First-principles data

Q: What does r2SCAN+rVV10 give for the ligand transfer O* + BBr3 → O-BBr2* + Br*, which hands Br to a top Zn atom (originally bonded to 3 O) on bare wurtzite ZnO(10-10) (1.34 nm² cell)?
A: The length of the new Br-Zn bond in the product is 2.45 Å and the length of the new B-O bond in the product is 1.32 Å.